| Formula | Space group | Case | Functional | Result |
|---|---|---|---|---|
| V2SnC MAX phase | P63/mmc, hexagonal | compare: mixture | DFT-LDA | LDA equilibrium volume 12.84 Å3/atom; E_f (LDA) -0.433 eV per atom; maximum local magnetic moment (LDA) 0.00 μ_B |
| Cu2ZnSiSe3S | Cm | - | HSE | calculated electronic band gap 1.78 eV |